PET-OMat-S (machine-learned potential) predicts that TiMoN2 (space group P-3m1) (remark: without LO-TO splitting) has a highest Γ-point phonon frequency of 562 1/cm.

GGA-PBEsol gives lanthanum lutetium oxide (LaLuO3) (space group P3m1) (+1.5% biaxial strain in the (0001) plane) (remark: without LO-TO splitting) a highest Γ-point phonon frequency of 530 1/cm.